First-principles data

Sc6IrTe2 (P31m), Pb substituting for Ir, 1 in 6 by PBEsol → energy of substitution 1.35 eV